Calculated properties

Task: estimate the a collision-limit estimate on r2SCAN-D4//PBE0-D3(BJ) result for the gas-phase reaction ZnCl(dmp) → ZnCl + dmp (dmp: 3-dimethylaminopropyl) (remark: not checked against measurements).
Answer: log10 k_∞ (s⁻¹), upper bound, 200 °C -16.5, log10 k_∞ (s⁻¹), upper bound, 300 °C -10.2 and log10 k_∞ (s⁻¹), upper bound, 400 °C -5.8

Q: What does a collision-limit estimate on CCSD(T)//PBE0-D3(BJ) give for the gas-phase reaction B(NMe2)2 → B(NMe2) + NMe2 (remark: not checked against measurements)?
A: The log10 k_∞ (s⁻¹), upper bound, 200 °C is -15.6, the log10 k_∞ (s⁻¹), upper bound, 300 °C is -9.6 and the log10 k_∞ (s⁻¹), upper bound, 400 °C is -5.4.

Task: estimate the a collision-limit estimate on ωB97M(2)//PBE0-D3(BJ) result for the gas-phase reaction ZnMe(tBu) → ZnMe + tBu (remark: not checked against measurements).
Answer: log10 k_∞ (s⁻¹), upper bound, 200 °C -9.5, log10 k_∞ (s⁻¹), upper bound, 300 °C -4.5 and log10 k_∞ (s⁻¹), upper bound, 400 °C -1.0

Q: What does a collision-limit estimate on PBE0-D3(BJ) give for the gas-phase reaction AsCl2(OMe) → AsCl2 + OMe (remark: not checked against measurements)?
A: The log10 k_∞ (s⁻¹), upper bound, 200 °C is -13.3, the log10 k_∞ (s⁻¹), upper bound, 300 °C is -7.7 and the log10 k_∞ (s⁻¹), upper bound, 400 °C is -3.8.

Task: estimate the a collision-limit estimate on PBE0-D3(BJ) result for the gas-phase reaction SnPh4 → SnPh3 + Ph (remark: not checked against measurements).
Answer: log10 k_∞ (s⁻¹), upper bound, 200 °C -15.5, log10 k_∞ (s⁻¹), upper bound, 300 °C -9.2 and log10 k_∞ (s⁻¹), upper bound, 400 °C -4.9

Q: What does a collision-limit estimate on PBE0-D3(BJ) give for the gas-phase reaction ZnH(OEt) → ZnH + OEt (remark: not checked against measurements)?
A: The log10 k_∞ (s⁻¹), upper bound, 200 °C is -19.7, the log10 k_∞ (s⁻¹), upper bound, 300 °C is -13.1 and the log10 k_∞ (s⁻¹), upper bound, 400 °C is -8.5.

Task: estimate the a collision-limit estimate on ωB97M-V//PBE0-D3(BJ) result for the gas-phase reaction Ag(EtCp) → Ag + EtCp (remark: not checked against measurements).
Answer: log10 k_∞ (s⁻¹), upper bound, 200 °C 0.8, log10 k_∞ (s⁻¹), upper bound, 300 °C 3.6 and log10 k_∞ (s⁻¹), upper bound, 400 °C 5.5

Task: estimate the a collision-limit estimate on ωB97M(2)//PBE0-D3(BJ) result for the gas-phase reaction GaFCl2 → GaFCl + Cl (remark: not checked against measurements).
Answer: log10 k_∞ (s⁻¹), upper bound, 200 °C -27.2, log10 k_∞ (s⁻¹), upper bound, 300 °C -19.5 and log10 k_∞ (s⁻¹), upper bound, 400 °C -14.1

Task: estimate the a collision-limit estimate on r2SCAN-D4//PBE0-D3(BJ) result for the gas-phase reaction Zr(NMe2)2 → Zr(NMe2) + NMe2 (remark: not checked against measurements; a ground state's spin is unsure).
Answer: log10 k_∞ (s⁻¹), upper bound, 200 °C -21.5, log10 k_∞ (s⁻¹), upper bound, 300 °C -14.4 and log10 k_∞ (s⁻¹), upper bound, 400 °C -9.4

Q: What does a collision-limit estimate on r2SCAN-D4//PBE0-D3(BJ) give for the gas-phase reaction BiCl2(NHMe) → BiCl2 + NHMe (remark: not checked against measurements)?
A: The log10 k_∞ (s⁻¹), upper bound, 200 °C is -2.7, the log10 k_∞ (s⁻¹), upper bound, 300 °C is 1.0 and the log10 k_∞ (s⁻¹), upper bound, 400 °C is 3.7.

Q: What does a collision-limit estimate on PBE0-D3(BJ) give for the gas-phase reaction Hf(SMe)4 → Hf(SMe)3 + SMe (remark: not checked against measurements)?
A: The log10 k_∞ (s⁻¹), upper bound, 200 °C is -22.8, the log10 k_∞ (s⁻¹), upper bound, 300 °C is -15.4 and the log10 k_∞ (s⁻¹), upper bound, 400 °C is -10.3.

Q: What does a collision-limit estimate on ωB97M(2)//PBE0-D3(BJ) give for the gas-phase reaction ZnMe(CH2Ph) → ZnMe + CH2Ph (remark: not checked against measurements)?
A: The log10 k_∞ (s⁻¹), upper bound, 200 °C is -11.2, the log10 k_∞ (s⁻¹), upper bound, 300 °C is -6.0 and the log10 k_∞ (s⁻¹), upper bound, 400 °C is -2.4.

Task: estimate the a collision-limit estimate on r2SCAN-D4//PBE0-D3(BJ) result for the gas-phase reaction GaMe3(NHMe2) → GaMe3 + HNMe2 (remark: not checked against measurements).
Answer: log10 k_∞ (s⁻¹), upper bound, 200 °C 9.1, log10 k_∞ (s⁻¹), upper bound, 300 °C 10.7 and log10 k_∞ (s⁻¹), upper bound, 400 °C 11.7

Q: What does a collision-limit estimate on ωB97M-V//PBE0-D3(BJ) give for the gas-phase reaction Rh(CO)3(NO) → Rh(CO)3 + NO (remark: not checked against measurements; unsure, as CCSD(T) disagrees)?
A: The log10 k_∞ (s⁻¹), upper bound, 200 °C is 6.9, the log10 k_∞ (s⁻¹), upper bound, 300 °C is 9.0 and the log10 k_∞ (s⁻¹), upper bound, 400 °C is 10.5.

Q: What does a collision-limit estimate on PBE0-D3(BJ) give for the gas-phase reaction [InCl2(OtBu)]2 → 2 InCl2(OtBu) (remark: not checked against measurements)?
A: The log10 k_∞ (s⁻¹), upper bound, 200 °C is -6.8, the log10 k_∞ (s⁻¹), upper bound, 300 °C is -2.0 and the log10 k_∞ (s⁻¹), upper bound, 400 °C is 1.4.

Q: What does a collision-limit estimate on r2SCAN-D4//PBE0-D3(BJ) give for the gas-phase reaction Ga(triaz)3 → Ga(triaz)2 + triaz (triaz: 1,3-diisopropyltriazenido) (remark: not checked against measurements)?
A: The log10 k_∞ (s⁻¹), upper bound, 200 °C is -12.8, the log10 k_∞ (s⁻¹), upper bound, 300 °C is -6.6 and the log10 k_∞ (s⁻¹), upper bound, 400 °C is -2.3.

Task: estimate the a collision-limit estimate on r2SCAN-D4//PBE0-D3(BJ) result for the gas-phase reaction [Be(NMe2)2]2 → 2 Be(NMe2)2 (remark: not checked against measurements).
Answer: log10 k_∞ (s⁻¹), upper bound, 200 °C -4.9, log10 k_∞ (s⁻¹), upper bound, 300 °C -0.6 and log10 k_∞ (s⁻¹), upper bound, 400 °C 2.4

Q: What does a collision-limit estimate on ωB97M-V//PBE0-D3(BJ) give for the gas-phase reaction SbMe2(iPr) → SbMe2 + iPr (remark: not checked against measurements)?
A: The log10 k_∞ (s⁻¹), upper bound, 200 °C is -4.6, the log10 k_∞ (s⁻¹), upper bound, 300 °C is -0.3 and the log10 k_∞ (s⁻¹), upper bound, 400 °C is 2.6.

Task: estimate the a collision-limit estimate on ωB97M(2)//PBE0-D3(BJ) result for the gas-phase reaction BCl2(acac) → BCl(acac) + Cl (acac: acetylacetonato) (remark: not checked against measurements).
Answer: log10 k_∞ (s⁻¹), upper bound, 200 °C -19.5, log10 k_∞ (s⁻¹), upper bound, 300 °C -13.1 and log10 k_∞ (s⁻¹), upper bound, 400 °C -8.6

Task: estimate the a collision-limit estimate on CCSD(T)//PBE0-D3(BJ) result for the gas-phase reaction MoCl5(thf) → MoCl5 + THF (thf: tetrahydrofuran) (remark: not checked against measurements).
Answer: log10 k_∞ (s⁻¹), upper bound, 200 °C 9.3, log10 k_∞ (s⁻¹), upper bound, 300 °C 10.9 and log10 k_∞ (s⁻¹), upper bound, 400 °C 12.0

Q: What does a collision-limit estimate on PBE0-D3(BJ) give for the gas-phase reaction GaH3(NMe3) → GaH3 + NMe3 (remark: not checked against measurements)?
A: The log10 k_∞ (s⁻¹), upper bound, 200 °C is 6.2, the log10 k_∞ (s⁻¹), upper bound, 300 °C is 8.1 and the log10 k_∞ (s⁻¹), upper bound, 400 °C is 9.4.

Q: What does a collision-limit estimate on r2SCAN-D4//PBE0-D3(BJ) give for the gas-phase reaction [GaEtCl2]2 → 2 GaEtCl2 (remark: not checked against measurements)?
A: The log10 k_∞ (s⁻¹), upper bound, 200 °C is 7.9, the log10 k_∞ (s⁻¹), upper bound, 300 °C is 10.0 and the log10 k_∞ (s⁻¹), upper bound, 400 °C is 11.4.

Task: estimate the a collision-limit estimate on ωB97M-V//PBE0-D3(BJ) result for the gas-phase reaction ZnCpMe → ZnMe + Cp (remark: not checked against measurements; unsure, as CCSD(T) disagrees).
Answer: log10 k_∞ (s⁻¹), upper bound, 200 °C -13.9, log10 k_∞ (s⁻¹), upper bound, 300 °C -8.0 and log10 k_∞ (s⁻¹), upper bound, 400 °C -3.9

Task: estimate the a collision-limit estimate on r2SCAN-D4//PBE0-D3(BJ) result for the gas-phase reaction SnMe3(Me-amd) → SnMe2(Me-amd) + Me (Me-amd: N,N'-dimethylacetamidinato) (remark: not checked against measurements).
Answer: log10 k_∞ (s⁻¹), upper bound, 200 °C -8.9, log10 k_∞ (s⁻¹), upper bound, 300 °C -4.0 and log10 k_∞ (s⁻¹), upper bound, 400 °C -0.6

Q: What does a collision-limit estimate on ωB97M(2)//PBE0-D3(BJ) give for the gas-phase reaction BMe2(OEt) → BMe(OEt) + Me (remark: not checked against measurements)?
A: The log10 k_∞ (s⁻¹), upper bound, 200 °C is -28.8, the log10 k_∞ (s⁻¹), upper bound, 300 °C is -20.5 and the log10 k_∞ (s⁻¹), upper bound, 400 °C is -14.6.

Task: estimate the a collision-limit estimate on ωB97M(2)//PBE0-D3(BJ) result for the gas-phase reaction BH3(NMe3) → BH3 + NMe3 (remark: not checked against measurements).
Answer: log10 k_∞ (s⁻¹), upper bound, 200 °C 1.0, log10 k_∞ (s⁻¹), upper bound, 300 °C 4.0 and log10 k_∞ (s⁻¹), upper bound, 400 °C 6.1

Q: What does a collision-limit estimate on PBE0-D3(BJ) give for the gas-phase reaction In(Me-amd)3 → In(Me-amd)2 + Me-amd (Me-amd: N,N'-dimethylacetamidinato) (remark: not checked against measurements)?
A: The log10 k_∞ (s⁻¹), upper bound, 200 °C is -13.8, the log10 k_∞ (s⁻¹), upper bound, 300 °C is -7.8 and the log10 k_∞ (s⁻¹), upper bound, 400 °C is -3.6.

Task: estimate the a collision-limit estimate on r2SCAN-D4//PBE0-D3(BJ) result for the gas-phase reaction AlH3(OH2) → AlH3 + H2O (remark: not checked against measurements).
Answer: log10 k_∞ (s⁻¹), upper bound, 200 °C 7.0, log10 k_∞ (s⁻¹), upper bound, 300 °C 8.5 and log10 k_∞ (s⁻¹), upper bound, 400 °C 9.6

Q: What does a collision-limit estimate on ωB97M(2)//PBE0-D3(BJ) give for the gas-phase reaction InMe2(CH2Ph) → InMe2 + CH2Ph (remark: not checked against measurements)?
A: The log10 k_∞ (s⁻¹), upper bound, 200 °C is -5.5, the log10 k_∞ (s⁻¹), upper bound, 300 °C is -1.1 and the log10 k_∞ (s⁻¹), upper bound, 400 °C is 2.0.

Q: What does a collision-limit estimate on r2SCAN-D4//PBE0-D3(BJ) give for the gas-phase reaction ReCp(CO)2(NMe3) → ReCp(CO)(NMe3) + CO (remark: not checked against measurements)?
A: The log10 k_∞ (s⁻¹), upper bound, 200 °C is -14.1, the log10 k_∞ (s⁻¹), upper bound, 300 °C is -8.3 and the log10 k_∞ (s⁻¹), upper bound, 400 °C is -4.3.

Q: What does a collision-limit estimate on CCSD(T)//PBE0-D3(BJ) give for the gas-phase reaction SiH3F → SiH2F + H (remark: not checked against measurements)?
A: The log10 k_∞ (s⁻¹), upper bound, 200 °C is -26.4, the log10 k_∞ (s⁻¹), upper bound, 300 °C is -18.7 and the log10 k_∞ (s⁻¹), upper bound, 400 °C is -13.4.

Task: estimate the a collision-limit estimate on ωB97M-V//PBE0-D3(BJ) result for the gas-phase reaction TaCl4I → TaCl4 + I (remark: not checked against measurements; unsure, as CCSD(T) disagrees).
Answer: log10 k_∞ (s⁻¹), upper bound, 200 °C -3.0, log10 k_∞ (s⁻¹), upper bound, 300 °C 0.4 and log10 k_∞ (s⁻¹), upper bound, 400 °C 2.8